First-principles data

formula, symmetry, system, theory, result
NiCu4, "P42/m, #84", at 4 GPa, DFT (r2SCAN), density of states within about 0.4 eV of the Fermi level 0.454 states/eV per atom
Ta5CoRu5Pt, "Imm2, #44", -, HISS, density of states within about 0.4 eV of the Fermi level 0.403 states/eV per atom
Ru4PtNi, "Pm, #6", Amm2 order, hybrid DFT (HSE06), density of states within about 0.4 eV of the Fermi level 0.828 states/eV per atom
TaFePt2, I4/mmm, spins 120° spiral, DFT (LDA), density of states within about 0.4 eV of the Fermi level 0.778 states/eV per atom; largest spin moment on one atom 2.130 μB; energy relative to the parallel start 98.85 meV per Fe atom
Nb2W4C3N3, P3m1, -, DFT (r2SCAN), density of states within about 0.4 eV of the Fermi level 0.249 states/eV per atom; shear modulus (Hill average) 227.0 GPa; Young's modulus (Hill average) 563.5 GPa; elastic constant C11 652.1 GPa; elastic constant C12 230.2 GPa; elastic constant C13 172.6 GPa
BiAsSe, "Pnma, #62", -, v2-sregTM, density of states within about 0.4 eV of the Fermi level 0.088 states/eV per atom
MnRhAsO, "Pmmn, #59", spins up-down-up-down, DFT (PBEsol), density of states within about 0.4 eV of the Fermi level 0.318 states/eV per atom; largest spin moment on one atom 3.917 μB; energy relative to the parallel start -122.7 meV per Mn atom
Ni3Pd3Sn2, "P21/m, #11", +3% shear strain between [001] and [010], SG4, density of states within about 0.4 eV of the Fermi level 0.696 states/eV per atom; energy relative to the unstrained cell 2.609 meV/atom; shear stress 1.936 GPa